Y4CuSe2S in P2/m / DFT-r2SCAN / width of the energy range where the principal components of Re ε differ in sign: 0.00 eV / absorptive part ε2 of the interband dielectric function averaged from 800 to 2500 nm: 23
Rh6B2P in C2/m, No. 12 / DFT-r2SCAN / ε″ (interband, 0.5 eV): 65 / ε″ (interband, 0.75 eV): 35 / ε″ (interband, 1 eV): 32 / ε″ (interband, 1.25 eV): 29 / ε″ (interband, 1.5 eV): 29 / ε″ (interband, 2 eV): 17
A15 vanadium-gallium / DFT-r2SCAN / absolute value of the nuclear quadrupole coupling constant of gallium: 4.32 MHz / highest pure quadrupole resonance frequency of gallium: 2.16 MHz
ScPd8 in I4/mmm / DFT-r2SCAN / G-modulus: 54.2 GPa / elastic modulus (E): 147 GPa / Poisson's ratio ν: 0.36 / density ρ: 10.8 g/cm³ / bulk modulus −V(∂P/∂V): 173 GPa / universal anisotropy index A^U: 1.5
L21 Pd2MnIn / DFT-r2SCAN / logarithmic volume derivative of the magnetic moment: 0.25 / bulk modulus −V(∂P/∂V): 136 GPa
Sr2RuIrO6 in R-3, No. 148 / DFT-r2SCAN / G-modulus: 67.3 GPa / elastic modulus (E): 181 GPa / Poisson's ratio ν: 0.34 / density ρ: 7.68 g/cm³ / bulk modulus −V(∂P/∂V): 188 GPa / universal anisotropy index A^U: 0.09
LaIrCuIn5 in Imm2 / DFT-r2SCAN / minimum Cu–In interatomic distance: 2.61 angstrom / minimum Ir–In interatomic distance: 2.67 angstrom / minimum La–Ir interatomic distance: 3.23 angstrom
Ag8Au4Bi in Pmm2, No. 25 / DFT-r2SCAN / density of states at the Fermi energy: 0.27 per eV per atom